Computed values

At the HSE06 hybrid DFT level, CsRu4GaAl2Ge (P4/nmm) shows a calculated band gap of 0.00 eV.